First-principles data

We ran r2SCAN+rVV10 on a (11-2)-oriented Cu2HgSiTe3S surface (Cm, #8) and found that its EA (semi-local DFT) is 4.47 eV and its semilocal IP is 4.80 eV.